DFT results

When NiAs-type CoS(10-10) surface in #194 (8.6 Å film) is calculated with r²SCAN, the mean nearest-neighbour distance is 2.238 angstrom, the distance between the top and bottom atomic planes of the slab is 7.473 angstrom and the min. internuclear distance is 2.187 angstrom.

We ran r²SCAN on ordered Sc<sub>0.75</sub>In<sub>0.25</sub>N(010) surface in #59 (11.3 Å film) and found that its mean nearest-neighbour distance is 2.217 angstrom, its distance between the top and bottom atomic planes of the slab is 9.204 angstrom and its min. internuclear distance is 2.168 angstrom.

When Ta<sub>8</sub>Cr(110) surface in #139 (20.6 Å film) is calculated with r²SCAN, the mean nearest-neighbour distance is 2.753 angstrom, the distance between the top and bottom atomic planes of the slab is 18.37 angstrom and the min. internuclear distance is 2.608 angstrom.

When SrCuGe(11-20) surface in #187 (12.5 Å film) is calculated with r²SCAN, the mean nearest-neighbour distance is 2.650 angstrom, the distance between the top and bottom atomic planes of the slab is 10.55 angstrom and the min. internuclear distance is 2.331 angstrom.

We ran HSE06 on Sr<sub>2</sub>AlGeP(010) surface in #11 (8.5 Å film) and found that its mean nearest-neighbour distance is 2.636 angstrom, its distance between the top and bottom atomic planes of the slab is 6.295 angstrom and its min. internuclear distance is 2.313 angstrom.

When the (100) surface of Ga4GeSb2Te in I-42m (15.1 Å film) is calculated with HSE06, the mean nearest-neighbour distance is 2.522 angstrom, the distance between the top and bottom atomic planes of the slab is 13.07 angstrom and the min. internuclear distance is 2.401 angstrom.

When KAgSe(100) surface in #129 (17.8 Å film) is calculated with HSE06, the mean nearest-neighbour distance is 2.918 angstrom, the distance between the top and bottom atomic planes of the slab is 16.00 angstrom and the min. internuclear distance is 2.610 angstrom.

We ran HSE06 on GaAl<sub>2</sub>B<sub>2</sub>N<sub>5</sub>(010) surface in #44 (14.3 Å film) and found that its mean nearest-neighbour distance is 1.669 angstrom, its distance between the top and bottom atomic planes of the slab is 12.47 angstrom and its min. internuclear distance is 1.542 angstrom.